Computed values

Formula	Space group	Functional	Remark	Result
FeBi2O6	P321	r²SCAN+U+rVV10	-	maximum magnetic moment on an individual atom 3.96 Bohr magnetons; saturation magnetization 0.45 T; unsigned degree of spin polarisation at EF 12 %; energy gain of the FM state over the most stable alternative spin configuration 7 meV per magnetic atom
ReTiHf	P4/nmm	r2SCAN	-	maximum magnetic moment on an individual atom 0.27 Bohr magnetons; saturation magnetization 0.00 T; unsigned degree of spin polarisation at EF 0.00 %; energy gain of the FM state over the most stable alternative spin configuration -25 meV per magnetic atom
Co4GdB4	P42/nmc	r2SCAN	-	maximum magnetic moment on an individual atom 6.96 Bohr magnetons; saturation magnetization 1.28 T; unsigned degree of spin polarisation at EF 63 %; energy gain of the FM state over the most stable alternative spin configuration 11 meV per magnetic atom
spinel CoNi2O4	Fd-3m	r2SCAN	-	maximum magnetic moment on an individual atom 2.69 Bohr magnetons; saturation magnetization 0.17 T; unsigned degree of spin polarisation at EF 100 %; energy gain of the FM state over the most stable alternative spin configuration -236 meV per magnetic atom
Fe10O11	P-1	r²SCAN+U	-	maximum magnetic moment on an individual atom 3.94 Bohr magnetons; saturation magnetization 0.00 T; energy gain of the FM state over the most stable alternative spin configuration -54 meV per magnetic atom
AlGa2Fe6	Cm	r2SCAN	-	maximum magnetic moment on an individual atom 2.69 Bohr magnetons; saturation magnetization 1.56 T; unsigned degree of spin polarisation at EF 14 %; energy gain of the FM state over the most stable alternative spin configuration 66 meV per magnetic atom
Co7Nb6 μ phase	-	PBEsol	the magnetic order is undecided	maximum magnetic moment on an individual atom 0.68 Bohr magnetons; saturation magnetization 0.08 T; unsigned degree of spin polarisation at EF 21 %; energy gain of the FM state over the most stable alternative spin configuration 0.0 meV per magnetic atom
YFe4Si2	Pnnm	r2SCAN	the magnetic order is undecided	maximum magnetic moment on an individual atom 2.58 Bohr magnetons; saturation magnetization 1.07 T; unsigned degree of spin polarisation at EF 25 %
Ir3Ba2O10	C2/m	r2SCAN	-	maximum magnetic moment on an individual atom 0.83 Bohr magnetons; saturation magnetization 0.00 T; unsigned degree of spin polarisation at EF 0.00 %
MoZrO4	P2/c	r²SCAN+U	the magnetic order is undecided	maximum magnetic moment on an individual atom 1.12 Bohr magnetons; saturation magnetization 0.32 T; energy gain of the FM state over the most stable alternative spin configuration 0.0 meV per magnetic atom
Ni7P4	P-6m2	r2SCAN	-	maximum magnetic moment on an individual atom 0.47 Bohr magnetons; saturation magnetization 0.00 T; unsigned degree of spin polarisation at EF 0.00 %; energy gain of the FM state over the most stable alternative spin configuration -5 meV per magnetic atom
Sr5Mn5O13	P4/m	r²SCAN+rVV10	-	maximum magnetic moment on an individual atom 3.06 Bohr magnetons; saturation magnetization 0.00 T; energy gain of the FM state over the most stable alternative spin configuration -59 meV per magnetic atom
MnCoAl2	P4/mmm	r2SCAN	-	maximum magnetic moment on an individual atom 2.89 Bohr magnetons; saturation magnetization 0.60 T; unsigned degree of spin polarisation at EF 10 %; energy gain of the FM state over the most stable alternative spin configuration 58 meV per magnetic atom
Ag15Ti	Pmmm	r2SCAN	-	maximum magnetic moment on an individual atom 0.99 Bohr magnetons; saturation magnetization 0.00 T; unsigned degree of spin polarisation at EF 0.00 %; energy gain of the FM state over the most stable alternative spin configuration -25.2 meV per magnetic atom
GaMn6ZrGe5	P-6m2	r2SCAN	-	maximum magnetic moment on an individual atom 2.46 Bohr magnetons; saturation magnetization 0.00 T; unsigned degree of spin polarisation at EF 0.00 %; energy gain of the FM state over the most stable alternative spin configuration -5 meV per magnetic atom
Hf7MnSrO16	P1	PBE0	the magnetic order is undecided	maximum magnetic moment on an individual atom 4.31 Bohr magnetons; saturation magnetization 0.19 T; energy gain of the FM state over the most stable alternative spin configuration 0.0 meV per magnetic atom